Computed values

Calculations on InGaV₂O₈ (C2/m, monoclinic) with LDA yield an energy of mixing from InVO4 and GaVO4 in the Cmcm structure of -0.406 meV/atom.